Relaxed structures from a DFT study of P on Al's site in InAl3As4 (P-43m)

They can include metastable forms and reference structures, such as a clean host or a free molecule. Learned potentials proposed many of the starting structures, and made any amorphous part.

A periodic cell (Al17As24In6P, charge +2), relaxed in r2SCAN:
48
Lattice="-5.7807 -5.7807 5.7807 -5.7807 5.7807 5.7807 -5.7807 0 -11.5614" pbc="T T T"
As -7.215 1.555 -7.317
As -10.075 4.295 -7.263
Al -8.683 -2.807 -5.796
In -11.511 0.016 -5.809
In -5.707 0.004 -5.771
Al -8.66 2.976 -5.767
As -7.27 -1.486 -4.299
As -10.041 1.526 -4.304
As -10.128 -4.223 -4.242
As -12.995 -1.533 -4.239
Al -8.677 0.003 -2.954
P -11.567 -2.884 -2.888
Al -2.891 -0.011 -2.89
Al -11.563 2.897 -2.892
Al -14.453 0.004 -2.827
Al -5.805 2.883 -2.843
As -7.264 -4.266 -1.507
As -10.131 -1.536 -1.542
As -4.27 -1.516 -1.513
As -13.084 1.524 -1.477
As -7.32 1.46 -1.495
As -10.055 4.246 -1.496
Al -8.677 -2.955 0.002
In -11.61 0.015 0.028
In -5.774 -0.019 -0.01
In -0.072 0.007 -0.008
Al -8.662 2.869 0.013
As -10.069 -4.259 1.543
As -7.301 -1.517 1.468
As -10.039 1.471 1.498
As -4.299 1.516 1.507
As -7.293 4.263 1.514
As -13.087 -1.469 1.555
Al -5.763 -2.895 2.842
Al -2.873 0.018 2.807
Al -8.674 -0.044 2.89
Al -11.541 2.885 2.869
Al -5.804 2.883 2.914
Al -14.472 0.018 2.971
As -7.275 -4.259 4.24
As -4.256 -1.468 4.225
As -10.049 -1.518 4.312
As -7.307 1.468 4.284
Al -8.669 -2.952 5.778
In -11.568 -0.018 5.795
Al -8.684 2.87 5.768
As -10.027 1.466 7.278
As -7.289 4.247 7.274

A periodic cell (Al17As24In6P), relaxed in r2SCAN with forces of up to 0.18 eV/Å left:
48
Lattice="-5.7807 -5.7807 5.7807 -5.7807 5.7807 5.7807 -5.7807 0 -11.5614" pbc="T T T"
As -10.059 -1.533 -7.274
As -7.342 1.468 -7.286
Al -8.651 -2.886 -5.769
In -11.558 -0.025 -5.761
In -5.765 0.015 -5.794
Al -8.693 2.893 -5.785
As -10.032 -4.297 -4.278
As -7.264 -1.496 -4.279
As -10.057 1.502 -4.267
P -11.573 -2.884 -2.88
Al -8.639 0.016 -2.896
Al -2.898 -0.006 -2.895
Al -11.565 2.891 -2.89
As -7.273 -4.277 -1.507
As -9.973 -1.478 -1.482
As -4.277 -1.507 -1.502
As -13.068 1.5 -1.509
As -7.273 1.526 -1.512
As -10.054 4.273 -1.513
Al -8.636 -2.889 0.01
In -11.559 -0.017 -0.015
In -5.793 0 -0.006
In -0.024 0.014 0.004
Al -8.671 2.891 -0.004
As -10.047 -4.265 1.499
As -13.068 -1.519 1.492
As -7.279 -1.494 1.527
As -1.512 -1.51 1.509
As -10.059 1.504 1.489
As -4.294 1.504 1.509
As -7.289 4.273 1.505
Al -11.55 -2.879 2.876
Al -5.79 -2.894 2.902
Al -14.433 -0.008 2.898
Al -8.668 0.019 2.889
Al -2.926 -0.021 2.877
Al -11.551 2.888 2.888
Al -5.794 2.887 2.897
As -7.306 -4.27 4.272
As -10.056 -1.492 4.252
As -7.28 1.497 4.296
As -4.295 4.28 4.281
Al -8.709 -2.899 5.769
In -11.553 -0.007 5.783
Al -8.672 2.886 5.783
As -7.356 -1.502 7.268
As -10.062 1.511 7.29
Al -8.696 0.005 8.682

A periodic cell (Al17As24In6P, atomic moments summing to 1 μB), relaxed in r2SCAN with forces of up to 0.14 eV/Å left:
48
Lattice="-5.7807 -5.7807 5.7807 -5.7807 5.7807 5.7807 -5.7807 0 -11.5614" pbc="T T T"
In -5.785 0.006 -11.543
As -7.29 -1.503 -10.047
As -10.072 -1.526 -7.257
As -7.351 1.471 -7.27
Al -8.637 -2.867 -5.76
In -5.72 0.023 -5.79
In -11.545 -0.007 -5.741
Al -8.682 2.933 -5.749
As -9.998 -4.322 -4.282
As -7.254 -1.463 -4.285
As -10.042 1.508 -4.255
P -11.859 -3.108 -3.101
Al -8.656 -0.003 -2.857
Al -2.881 0.008 -2.887
Al -11.559 2.9 -2.882
Al -14.489 0.054 -2.833
As -10.071 -1.56 -1.591
As -7.259 -4.261 -1.495
As -4.265 -1.502 -1.509
As -13.048 1.513 -1.478
As -7.262 1.521 -1.504
As -10.027 4.275 -1.51
In -11.492 -0.037 -0.052
Al -8.667 -2.843 -0.037
In -5.784 -0.007 -0.007
Al -8.651 2.889 0.007
As -10.018 -4.251 1.495
As -13.024 -1.492 1.492
As -7.287 -1.491 1.508
As -10.047 1.502 1.494
As -4.293 1.498 1.513
As -7.276 4.281 1.516
Al -11.544 -2.89 2.878
Al -5.804 -2.883 2.905
Al -14.392 -0.009 2.911
Al -8.666 0.01 2.892
Al -2.935 -0.03 2.881
Al -11.548 2.895 2.875
Al -5.788 2.884 2.908
As -7.29 -4.271 4.301
As -10.061 -1.49 4.267
As -7.282 1.492 4.308
As -4.287 4.278 4.289
Al -8.714 -2.902 5.773
In -11.55 0.005 5.792
Al -8.673 2.894 5.789
As -7.39 -1.465 7.284
As -10.069 1.528 7.303

A periodic cell (Al17As24In6P, charge -2), relaxed in r2SCAN with forces of up to 0.14 eV/Å left:
48
Lattice="-5.7807 -5.7807 5.7807 -5.7807 5.7807 5.7807 -5.7807 0 -11.5614" pbc="T T T"
As -7.298 -1.484 -10.005
As -7.454 1.511 -7.351
As -10.112 -1.597 -7.159
As -10.168 4.351 -7.17
In -5.699 0.112 -5.935
Al -8.708 2.936 -5.779
Al -8.575 -2.94 -5.701
In -11.594 -0.051 -5.647
In -11.544 -5.568 -5.529
As -7.181 -1.401 -4.346
As -10.024 1.503 -4.253
As -9.794 -4.277 -4.121
P -12.324 -3.258 -3.498
Al -2.852 0.003 -2.895
Al -11.538 2.894 -2.892
Al -8.634 -0.039 -2.841
Al -14.593 0.138 -2.733
As -10.051 -1.654 -1.705
As -9.965 4.282 -1.558
As -7.186 -4.275 -1.511
As -4.247 -1.495 -1.505
As -12.998 1.514 -1.472
As -7.236 1.524 -1.521
Al -8.641 -2.811 -0.098
In -11.382 -0.097 -0.136
In -5.794 -0.003 -0.001
Al -8.629 2.896 -0.006
As -9.962 -4.272 1.448
As -12.921 -1.58 1.416
As -7.301 -1.478 1.514
As -10.028 1.503 1.477
As -7.243 4.278 1.511
As -4.345 1.466 1.565
Al -11.492 -2.932 2.835
Al -14.235 -0.073 2.819
Al -11.527 2.919 2.839
Al -5.856 -2.861 2.947
Al -8.68 0.01 2.912
Al -3.011 -0.083 2.954
Al -5.788 2.899 2.961
As -7.3 -4.281 4.326
As -10.047 -1.546 4.266
As -7.285 1.483 4.342
In -11.488 0.005 5.789
Al -8.656 2.912 5.82
Al -8.702 -2.952 5.871
As -7.651 -1.323 7.296
As -10.105 1.595 7.338

A periodic cell (Al17As24In6P, charge -1, atomic moments summing to 0.5 μB), relaxed in r2SCAN with forces of up to 0.13 eV/Å left:
48
Lattice="-5.7807 -5.7807 5.7807 -5.7807 5.7807 5.7807 -5.7807 0 -11.5614" pbc="T T T"
As -7.277 -1.489 -10.033
As -7.388 1.486 -7.255
As -10.085 4.286 -7.256
As -10.068 -1.554 -7.246
In -5.693 0.053 -5.825
In -11.517 -5.722 -5.706
Al -8.618 -2.885 -5.735
In -11.511 -0.024 -5.716
Al -8.684 2.953 -5.739
As -7.23 -1.429 -4.299
As -9.953 -4.261 -4.213
As -10.02 1.513 -4.238
P -12.345 -3.478 -3.535
Al -2.872 0.02 -2.882
Al -11.554 2.897 -2.88
Al -8.655 -0.024 -2.809
Al -14.504 0.08 -2.791
As -10.071 -1.616 -1.646
As -7.233 -4.247 -1.484
As -4.252 -1.499 -1.501
As -13.021 1.514 -1.457
As -7.25 1.53 -1.494
As -10.002 4.285 -1.526
Al -8.666 -2.793 -0.054
In -11.412 -0.068 -0.087
In -5.779 -0.002 0.001
Al -8.639 2.903 0.014
As -9.998 -4.239 1.491
As -12.995 -1.484 1.479
As -7.283 -1.477 1.523
As -10.032 1.513 1.5
As -4.313 1.496 1.531
As -7.263 4.295 1.522
Al -11.542 -2.891 2.868
Al -5.818 -2.88 2.918
Al -14.355 0.008 2.889
Al -8.666 0.016 2.912
Al -2.939 -0.024 2.909
Al -11.542 2.91 2.866
Al -5.795 2.885 2.923
As -7.284 -4.274 4.311
As -10.057 -1.511 4.269
As -7.272 1.485 4.337
Al -8.697 -2.906 5.816
In -11.523 0.011 5.788
Al -8.656 2.904 5.811
As -7.446 -1.403 7.287
As -10.067 1.544 7.32

A periodic cell (Al17As24In6P, charge +1, atomic moments summing to 0.5 μB), relaxed in r2SCAN with forces of up to 0.11 eV/Å left:
48
Lattice="-5.7807 -5.7807 5.7807 -5.7807 5.7807 5.7807 -5.7807 0 -11.5614" pbc="T T T"
As -7.273 1.51 -7.293
Al -8.667 -2.847 -5.786
In -11.535 -0.005 -5.786
In -5.73 0.006 -5.778
Al -8.676 2.934 -5.775
As -10.072 -4.268 -4.268
As -7.268 -1.493 -4.289
As -10.049 1.512 -4.284
P -11.568 -2.888 -2.888
Al -14.466 0.005 -2.856
Al -8.662 0.003 -2.923
Al -2.892 -0.008 -2.89
Al -11.563 2.897 -2.893
Al -5.792 2.889 -2.873
As -7.27 -4.272 -1.504
As -10.059 -1.511 -1.508
As -4.272 -1.511 -1.508
As -13.075 1.513 -1.498
As -7.302 1.49 -1.502
As -10.051 4.259 -1.504
Al -8.659 -2.922 0.007
In -11.589 0 0.005
In -5.783 -0.011 -0.007
In -0.045 0.008 -0.006
Al -8.668 2.879 0.008
As -10.057 -4.262 1.524
As -13.078 -1.494 1.524
As -7.292 -1.504 1.498
As -10.054 1.487 1.495
As -4.295 1.509 1.507
As -7.292 4.269 1.51
Al -2.894 0.004 2.844
Al -5.777 -2.891 2.872
Al -14.452 0.006 2.934
Al -8.674 -0.011 2.89
Al -11.548 2.886 2.881
Al -5.798 2.885 2.903
As -7.289 -4.262 4.258
As -10.056 -1.506 4.28
As -4.266 -1.497 4.254
As -7.293 1.484 4.288
As -4.293 4.285 4.287
Al -8.689 -2.922 5.774
In -11.559 -0.012 5.791
Al -8.676 2.879 5.775
As -7.29 -1.511 7.291
As -10.045 1.493 7.284
As -7.291 4.263 7.281

A periodic cell (Al17As24In6P), relaxed in r2SCAN with forces of up to 0.12 eV/Å left:
48
Lattice="-5.7807 -5.7807 5.7807 -5.7807 5.7807 5.7807 -5.7807 0 -11.5614" pbc="T T T"
As -7.247 1.579 -7.322
Al -8.707 -2.797 -5.809
Al -8.698 2.982 -5.794
In -5.833 -0.011 -5.745
As -10.068 -4.274 -4.29
As -10.092 1.52 -4.342
As -7.321 -1.517 -4.245
As -13.063 -1.583 -4.149
Al -8.708 0.039 -2.954
Al -5.789 -2.892 -2.878
Al -2.911 0.043 -2.876
Al -11.573 2.896 -2.892
Al -5.807 2.89 -2.868
P -10.776 -3.621 -2.134
As -7.296 -4.253 -1.489
As -10.065 -1.474 -1.469
As -4.305 -1.468 -1.508
As -13.144 1.535 -1.522
As -7.34 1.503 -1.501
As -10.098 4.285 -1.493
Al -8.676 -2.884 0.036
In -11.685 0.025 0
In -5.816 0.022 0.012
In -0.118 0.032 -0.006
Al -8.707 2.909 0.004
As -10.098 -4.264 1.519
As -13.096 -1.499 1.541
As -7.309 -1.468 1.53
As -1.543 -1.5 1.514
As -10.1 1.498 1.473
As -4.321 1.563 1.49
As -7.325 4.295 1.521
Al -2.912 0.06 2.829
Al -5.79 -2.837 2.907
Al -14.474 0.02 2.931
Al -8.714 0.03 2.896
Al -5.818 2.914 2.921
As -7.337 -4.193 4.289
As -10.106 -1.469 4.273
As -4.304 -1.393 4.283
As -7.334 1.529 4.286
Al -8.69 -2.765 5.828
In -11.594 0.014 5.801
In -5.942 -0.04 5.847
Al -8.723 2.913 5.772
As -10.11 1.552 7.281
Al -8.696 0.004 8.581
As -10.102 -1.427 10.064

A periodic cell (Al17As24In6P, charge -1, atomic moments summing to 0.4 μB), relaxed in r2SCAN with forces of up to 0.17 eV/Å left:
48
Lattice="-5.7807 -5.7807 5.7807 -5.7807 5.7807 5.7807 -5.7807 0 -11.5614" pbc="T T T"
As -7.526 1.462 -7.273
In -5.797 0.072 -5.868
Al -8.787 2.919 -5.755
In -11.579 -5.679 -5.681
Al -8.706 -2.921 -5.699
In -11.61 -0.043 -5.709
As -7.274 -1.434 -4.317
As -10.119 1.51 -4.228
As -10.142 -4.169 -4.149
Al -5.807 -2.851 -2.917
Al -2.943 0.032 -2.905
Al -8.61 0.073 -2.87
Al -11.627 2.915 -2.869
P -12.024 -2.647 -2.676
As -10.068 4.315 -1.551
As -7.29 -4.256 -1.526
As -4.314 -1.476 -1.508
As -9.881 -1.422 -1.5
As -13.104 1.514 -1.48
As -7.257 1.607 -1.517
In -11.513 -0.031 -0.077
Al -8.625 -2.822 -0.011
In -5.848 0.022 -0.015
Al -8.704 2.936 -0.019
As -13.085 -1.484 1.441
As -10.064 -4.226 1.454
As -1.563 -1.475 1.516
As -10.087 1.546 1.479
As -4.368 1.517 1.516
As -7.325 4.306 1.509
As -7.298 -1.461 1.552
Al -11.569 -2.827 2.827
Al -14.468 0.051 2.818
Al -5.854 -2.87 2.944
Al -3.035 -0.055 2.888
Al -8.7 0.065 2.883
Al -5.845 2.919 2.924
As -10.099 -1.452 4.226
As -7.356 -4.273 4.301
As -4.34 -1.558 4.341
As -7.319 1.513 4.328
As -4.377 4.332 4.318
Al -8.8 -2.896 5.74
In -11.593 0.023 5.773
Al -8.719 2.923 5.795
As -7.541 -1.453 7.258
As -10.139 1.563 7.298
Al -8.787 0.067 8.716

A periodic cell (Al17As24In6P, charge -2), relaxed in r2SCAN with forces of up to 0.17 eV/Å left:
48
Lattice="-5.7807 -5.7807 5.7807 -5.7807 5.7807 5.7807 -5.7807 0 -11.5614" pbc="T T T"
As -7.255 -1.465 -10.018
As -7.4 1.543 -7.39
As -10.069 -1.583 -7.167
In -5.65 0.131 -5.96
Al -8.648 2.952 -5.794
Al -8.544 -2.926 -5.691
In -11.538 -0.012 -5.672
In -11.472 -5.595 -5.574
As -7.14 -1.377 -4.359
As -9.975 1.53 -4.266
As -9.787 -4.264 -4.12
P -12.341 -3.212 -3.573
Al -8.594 -0.021 -2.855
Al -2.808 0.017 -2.911
Al -11.496 2.916 -2.9
Al -14.553 0.184 -2.733
As -10.005 -1.64 -1.717
As -9.916 4.292 -1.567
As -4.204 -1.477 -1.518
As -12.955 1.543 -1.466
As -7.197 1.541 -1.534
As -15.886 -1.429 -1.423
Al -8.599 -2.805 -0.11
In -11.335 -0.081 -0.146
In -5.757 0.009 -0.017
Al -8.585 2.906 -0.01
As -9.923 -4.26 1.437
As -12.867 -1.565 1.411
As -7.264 -1.464 1.499
As -9.986 1.514 1.474
As -7.196 4.299 1.493
As -4.316 1.467 1.559
Al -11.436 -2.915 2.837
Al -14.196 -0.058 2.8
Al -11.485 2.938 2.827
Al -5.82 -2.84 2.935
Al -2.971 -0.07 2.945
Al -8.641 0.014 2.911
Al -5.755 2.913 2.94
As -7.244 -4.281 4.312
As -9.968 -1.563 4.285
As -12.919 1.516 4.254
As -7.247 1.505 4.327
In -11.428 0.012 5.766
Al -8.616 2.932 5.81
Al -8.594 -2.978 5.929
As -7.617 -1.238 7.272
As -10.07 1.621 7.326

A periodic cell (Al17As24In6P), relaxed in r2SCAN with forces of up to 0.10 eV/Å left:
48
Lattice="-5.7807 -5.7807 5.7807 -5.7807 5.7807 5.7807 -5.7807 0 -11.5614" pbc="T T T"
As -7.296 1.497 -7.255
As -10.046 4.249 -7.291
In -11.461 0.011 -5.761
In -5.682 0.023 -5.76
Al -8.664 -2.814 -5.746
Al -8.657 2.972 -5.73
As -7.26 -1.436 -4.267
As -13.047 4.273 -4.271
As -10.112 -4.216 -4.217
As -10.006 1.519 -4.236
P -12.367 -3.635 -3.627
Al -2.893 0.028 -2.883
Al -11.573 2.887 -2.868
Al -14.44 0.024 -2.8
Al -8.666 -0.01 -2.782
As -10.084 -1.594 -1.614
As -7.264 -4.23 -1.469
As -4.258 -1.503 -1.501
As -7.255 1.538 -1.478
As -10.036 4.264 -1.491
As -13.053 1.51 -1.418
In -11.42 -0.05 -0.051
Al -8.676 -2.773 -0.028
In -17.312 -0.019 -0.015
In -5.765 0.004 0.001
Al -8.637 2.901 0.033
As -10.024 -4.205 1.513
As -7.259 -1.478 1.527
As -13.057 -1.405 1.516
As -10.027 1.516 1.518
As -4.284 1.516 1.515
As -7.272 4.306 1.529
Al -11.576 -2.852 2.892
Al -5.784 -2.904 2.89
Al -8.65 0.014 2.91
Al -2.893 0 2.877
Al -11.548 2.901 2.879
Al -5.796 2.877 2.901
Al -14.449 0.043 2.973
As -7.271 -4.277 4.284
As -10.055 -1.488 4.271
As -4.271 -1.519 4.262
As -7.266 1.486 4.331
Al -8.687 -2.895 5.771
In -11.543 0.012 5.785
Al -8.661 2.894 5.8
As -7.295 -1.486 7.276
As -10.027 1.491 7.31

A periodic cell (Al17As24In6P, charge -1, atomic moments summing to 0.4 μB), relaxed in r2SCAN with forces of up to 0.14 eV/Å left:
48
Lattice="-5.7807 -5.7807 5.7807 -5.7807 5.7807 5.7807 -5.7807 0 -11.5614" pbc="T T T"
As -7.287 -1.489 -10.037
As -7.424 1.457 -7.264
As -10.081 -1.558 -7.214
In -5.728 0.049 -5.836
Al -8.712 2.905 -5.755
In -11.521 -5.728 -5.702
Al -8.61 -2.923 -5.74
In -11.581 -0.046 -5.698
As -9.907 -4.337 -4.251
As -7.23 -1.455 -4.304
As -10.054 1.493 -4.244
P -11.933 -3.044 -3.078
Al -2.867 0.008 -2.884
Al -11.553 2.897 -2.885
Al -8.63 -0.005 -2.85
As -10.005 -1.559 -1.592
As -7.241 -4.272 -1.511
As -4.259 -1.501 -1.509
As -13.033 1.506 -1.501
As -7.241 1.535 -1.512
As -10.009 4.285 -1.533
In -11.469 -0.062 -0.089
Al -8.636 -2.831 -0.046
In -5.789 -0.009 -0.006
Al -8.653 2.896 -0.007
As -9.991 -4.264 1.474
As -12.989 -1.547 1.452
As -7.285 -1.481 1.528
As -10.05 1.505 1.478
As -4.304 1.487 1.52
As -7.269 4.278 1.512
Al -11.519 -2.907 2.847
Al -5.825 -2.868 2.938
Al -2.965 -0.056 2.909
Al -14.337 -0.04 2.852
Al -8.67 0.028 2.891
Al -11.543 2.901 2.865
Al -5.791 2.883 2.916
As -10.072 -1.488 4.241
As -7.295 -4.275 4.328
As -7.28 1.491 4.323
As -4.316 4.289 4.303
Al -8.745 -2.889 5.771
In -11.539 0.011 5.789
Al -8.666 2.905 5.802
As -7.52 -1.422 7.277
As -10.101 1.568 7.311
Al -8.757 0.082 8.727

A periodic cell (Al35As48In12P, charge +2), relaxed in r2SCAN:
96
Lattice="5.7807 11.5614 5.7807 5.7807 5.7807 -11.5614 -5.7807 11.5614 -5.7807" pbc="T T T"
As 1.427 18.881 -15.8
Al 2.886 17.33 -14.382
As 1.504 15.801 -13.061
As 4.241 24.599 -13.076
In -0.007 11.568 -11.558
Al -2.883 14.454 -11.571
Al 2.908 14.439 -11.539
In 0.07 17.332 -11.54
Al 2.891 20.173 -11.545
As -1.492 15.848 -10.077
As 4.278 15.848 -10.056
As 4.263 21.619 -10.082
As 4.346 10.034 -10.033
As 1.526 13.043 -10.043
As 1.513 18.85 -10.018
P 5.784 8.682 -8.67
Al 0.006 14.45 -8.657
Al 5.785 14.48 -8.667
Al 5.781 20.233 -8.67
Al 2.888 23.104 -8.673
Al 5.78 25.982 -8.675
Al 2.895 11.568 -8.605
Al 2.904 17.333 -8.646
Al 0.009 20.244 -8.643
As 4.351 7.327 -7.331
As 7.211 10.03 -7.309
As 1.489 10.063 -7.281
As -1.542 13.082 -7.267
As 4.266 13.111 -7.286
As 1.496 15.843 -7.275
As 7.287 15.85 -7.279
As 4.272 18.866 -7.284
As 1.508 21.628 -7.27
As 7.3 21.626 -7.264
As 4.264 24.623 -7.294
In -0.001 5.799 -5.794
Al -2.898 8.675 -5.773
Al 2.901 8.743 -5.773
In -0.007 11.591 -5.767
In 5.715 11.599 -5.759
Al 8.656 14.436 -5.798
Al -2.898 14.522 -5.784
Al 2.883 14.48 -5.758
In 11.491 17.333 -5.809
In 0.007 17.373 -5.782
In 5.772 17.354 -5.787
Al 2.886 20.237 -5.768
Al 8.668 20.177 -5.794
As 1.53 7.304 -4.308
As -1.531 10.087 -4.274
As 1.512 13.078 -4.265
As 7.296 13.054 -4.283
As -1.491 15.842 -4.279
As 10.058 15.806 -4.287
As 4.287 15.853 -4.269
As 1.504 18.863 -4.257
As 7.282 18.86 -4.268
As 4.272 21.629 -4.273
As 4.281 10.067 -4.246
Al 8.678 17.331 -2.959
Al 2.909 5.797 -2.911
Al 0.009 8.687 -2.898
Al 2.891 11.581 -2.869
Al 0.017 14.463 -2.884
Al 5.799 14.468 -2.898
Al 2.888 17.344 -2.888
Al -0.02 20.229 -2.883
Al 5.763 20.24 -2.888
Al 2.881 23.124 -2.887
As 1.507 4.287 -1.54
As -1.504 7.283 -1.507
As 4.267 7.298 -1.512
As 1.5 10.069 -1.506
As -1.502 13.078 -1.511
As 4.288 13.093 -1.512
As 1.509 15.846 -1.498
As 7.316 15.871 -1.508
As 4.262 18.862 -1.507
As 1.494 21.631 -1.488
In 0.066 5.817 -0.023
Al 2.903 8.697 -0.009
In 0.008 11.572 0.009
In 5.779 11.579 -0.002
Al 2.896 14.457 -0.002
In 0.001 17.347 -0.006
As 1.513 7.324 1.507
As 4.284 10.066 1.501
As 1.509 13.083 1.508
As 7.299 13.074 1.5
As 4.282 15.85 1.491
As 1.513 18.84 1.506
Al 2.883 5.781 2.826
Al 2.879 11.552 2.871
Al 5.785 14.459 2.857
Al 2.897 17.331 2.888
As 4.268 13.08 4.234

A periodic cell (Al35As48In12P), relaxed in r2SCAN with forces of up to 0.11 eV/Å left:
96
Lattice="5.7807 11.5614 5.7807 5.7807 5.7807 -11.5614 -5.7807 11.5614 -5.7807" pbc="T T T"
Al 0 14.449 -14.45
As 4.261 13.048 -13.053
As 1.498 15.843 -13.063
In 0.002 11.566 -11.562
Al 2.885 14.445 -11.561
In -0.016 17.358 -11.571
Al 2.903 20.22 -11.558
In 5.777 23.129 -11.563
As 4.236 10.073 -10.067
As 1.514 13.063 -10.052
As -1.504 15.833 -10.061
As 4.281 15.832 -10.068
As 1.506 18.844 -10.059
As 4.28 21.613 -10.057
As 7.289 24.623 -10.046
P 5.779 8.632 -8.661
Al 2.871 11.554 -8.652
Al 5.78 14.446 -8.674
Al 0.004 14.452 -8.685
Al 2.891 17.327 -8.68
Al 8.671 17.323 -8.669
Al -0.002 20.224 -8.674
Al 5.781 20.223 -8.673
Al 2.888 23.108 -8.669
Al 8.67 23.104 -8.669
As 1.484 10.053 -7.277
As 7.34 10.094 -7.274
As -1.505 13.075 -7.318
As 4.263 13.069 -7.296
As 1.504 15.833 -7.291
As 7.278 15.829 -7.281
As 4.264 18.846 -7.299
As 10.049 18.845 -7.291
As 1.497 21.61 -7.284
As 7.279 21.606 -7.285
As 4.267 24.628 -7.293
As 4.161 7.257 -7.247
Al 2.845 8.672 -5.752
In -0.022 11.571 -5.782
In 5.771 11.559 -5.794
Al 2.884 14.445 -5.78
Al -2.855 14.46 -5.806
Al 8.671 14.451 -5.774
In 0.009 17.35 -5.786
In 5.77 17.343 -5.785
Al 2.891 20.227 -5.782
Al 8.655 20.21 -5.781
Al 2.887 26.004 -5.777
As 1.488 7.277 -4.254
As -1.492 10.032 -4.278
As 4.275 10.047 -4.285
As -4.185 13.048 -4.318
As 1.507 13.055 -4.275
As 7.288 13.055 -4.277
As -1.489 15.835 -4.284
As 4.275 15.826 -4.28
As 10.06 15.844 -4.275
As 1.517 18.846 -4.27
As 7.277 18.838 -4.267
As 4.278 21.616 -4.282
Al 2.887 5.768 -2.894
Al -0.013 8.65 -2.873
Al -2.866 11.533 -2.889
Al 2.883 11.538 -2.892
Al 0.007 14.444 -2.894
Al 5.769 14.427 -2.894
Al -2.859 17.349 -2.902
Al 2.888 17.323 -2.89
Al 8.631 17.304 -2.886
Al 0.014 20.234 -2.89
Al 5.772 20.227 -2.889
Al 2.89 23.112 -2.891
As 1.504 4.27 -1.504
As 4.267 7.281 -1.515
As 1.499 10.041 -1.501
As -1.506 13.066 -1.517
As 4.254 13.058 -1.515
As 1.498 15.83 -1.5
As 7.257 15.806 -1.498
As 4.261 18.846 -1.514
As -1.503 18.866 -1.511
As 1.506 21.618 -1.501
In 0.006 0.015 0.005
In 0.013 5.774 0.013
Al 2.897 8.666 0
In 0.005 11.564 -0.004
In 5.776 11.567 -0.004
Al 2.888 14.445 0.003
In 5.777 17.347 -0.004
Al 2.887 20.224 0.003
As 1.517 7.286 1.511
As 4.284 10.052 1.503
As 1.512 13.06 1.512
As 7.287 13.061 1.511
As 4.28 15.831 1.5
Al 5.781 14.445 2.891

A periodic cell (Al35As48In12P, charge -2), relaxed in r2SCAN:
96
Lattice="5.7807 11.5614 5.7807 5.7807 5.7807 -11.5614 -5.7807 11.5614 -5.7807" pbc="T T T"
In 0.079 17.474 -17.199
Al -0.005 14.471 -14.437
Al 2.891 23.053 -14.342
As 1.526 15.875 -13.092
As 4.284 13.005 -13.006
In -0.008 17.47 -11.678
Al 2.898 14.465 -11.579
Al 2.862 20.329 -11.644
In 5.816 11.501 -11.453
In 5.776 23.143 -11.534
As 4.03 10.159 -10.064
As 1.496 13.104 -10.085
As 4.289 15.838 -10.064
As -1.494 15.904 -10.133
As 1.516 18.891 -10.099
As 4.269 21.612 -10.058
As 7.329 13.049 -9.998
As 7.304 18.834 -10.03
As 7.296 24.629 -10.017
P 4.962 8.165 -9.228
Al 5.781 14.437 -8.666
Al -0.002 14.499 -8.748
Al 2.864 17.343 -8.715
Al 5.772 20.235 -8.683
Al 2.89 23.122 -8.677
Al 2.807 11.647 -8.598
Al 8.697 17.333 -8.641
Al 8.659 23.088 -8.632
As 7.218 9.907 -7.458
As -1.463 13.094 -7.378
As 3.994 7.29 -7.277
As 1.444 10.077 -7.269
As 1.503 15.838 -7.309
As 7.282 15.831 -7.271
As 4.239 18.849 -7.326
As 10.077 18.833 -7.259
As 1.492 21.618 -7.291
As 7.285 21.551 -7.279
As 4.272 24.628 -7.282
As 4.294 13.063 -7.247
In 5.911 11.47 -5.887
Al -2.9 8.667 -5.766
In -0.064 11.579 -5.773
Al -2.788 14.402 -5.787
Al 2.873 14.433 -5.785
Al 8.69 14.456 -5.754
In 0.022 17.346 -5.773
In 5.713 17.322 -5.808
Al 2.888 20.232 -5.788
In 5.804 23.104 -5.801
Al 2.808 8.728 -5.717
Al 8.67 20.141 -5.699
As -1.444 9.966 -4.261
As 4.3 10.088 -4.305
As -4.032 13.088 -4.252
As 1.491 13.051 -4.271
As 7.275 13.053 -4.285
As 4.245 15.809 -4.275
As -1.472 15.859 -4.27
As 10.065 15.865 -4.268
As 7.184 18.807 -4.273
As 1.523 18.855 -4.265
As 4.267 21.628 -4.289
As 1.506 7.253 -4.24
Al 0.001 2.887 -2.857
Al 2.898 5.75 -2.873
Al 5.77 8.666 -2.913
Al -2.789 11.536 -2.942
Al 2.878 11.526 -2.897
Al 0 14.448 -2.884
Al 5.742 14.395 -2.899
Al 2.887 17.326 -2.879
Al 8.567 17.295 -2.908
Al 0.036 20.249 -2.86
Al 5.741 20.227 -2.888
Al 2.883 23.105 -2.871
Al 0.008 8.593 -2.843
As 1.528 4.246 -1.463
As 4.279 7.284 -1.504
As 1.508 10.024 -1.488
As 4.234 13.042 -1.501
As -1.488 13.071 -1.492
As 1.501 15.839 -1.479
As 7.222 15.767 -1.506
As 4.257 18.837 -1.491
As -1.488 18.873 -1.5
As 1.49 21.644 -1.456
Al 2.897 8.647 0.027
In 0.019 11.572 0
In 5.78 11.571 0.01
Al 2.889 14.449 0.024
Al 8.663 14.447 0.003
In 5.783 17.333 0.003
As 4.291 10.047 1.518
As 7.29 13.071 1.527
As 4.282 15.834 1.524
